First-principles data

| Compound | Functional | Breaking Hf-N bond distance at the TS [Å] | Absolute value of the transition-state imaginary frequency, frozen slab [1/cm] | Transition-state net Bader charge of the adsorbate [e] | ZPE difference between transition state and initial state [eV] |
|---|---|---|---|---|---|
| Hf(NH₂)F₂(ads) → HfF₂(ads) + NH₂(ads) on mixed-terminated (Hf/N) HfN(100) | rev-vdW-DF2 | 3.19 | 175 | -0.88 | -0.02 |